r2SCAN+rVV10 gives trigonal KScPuCl₆ (P3̄1c, trigonal) a spontaneous magnetization of 0.26 T.
r2SCAN meta-GGA gives tetragonal MgIrSn (P4/nmm, tetragonal) an average Bader volume per Mg atom of 6.2 Å3, an average Bader volume per Ir atom of 24.0 Å3 and an average Bader volume per Sn atom of 28.4 Å3.
r2SCAN meta-GGA predicts that CsNaPbO3 (Cmcm) has an average Bader charge of Cs of 0.83 e, an average Bader charge of Na of 0.88 e, an average Bader charge of Pb of 1.94 e and an average Bader charge of O of -1.22 e.
r2SCAN+rVV10 gives orthorhombic Rb₄BiH (Cmcm, orthorhombic) a me* of 0.29 m₀.
r2SCAN meta-GGA predicts that Lu3TaO7 (P-1) has an average volume per atom of 12.7 Å3/atom.
r2SCAN meta-GGA predicts that Co2Pd (I4/mmm) has a (ρλ)_max (worst transport axis) of 8.80 ×10⁻¹⁶ Ω m² and a current spin polarization of 43 %.
HSE06 hybrid DFT predicts that tetragonal Li₂TlCoO₄ (I4̄2m, tetragonal) has a calculated direct gap Eg^dir of 2.44 eV and a calculated band gap with SOC of 1.92 eV.
r2SCAN+U+rVV10 predicts that cubic Na₆FeBr₂Cl₆ (Fm3̄m, cubic) has a formation energy from the elements of -1.82 eV per atom.